revTPSS predicts that CaCsHClF [Pmmm] (remark: doubtful: the cell and its end members may not have kept one structure) has an energy of mixing from CsCaHF2 and CsCaHCl2 in the P4/mmm structure of 47.02 meV/atom.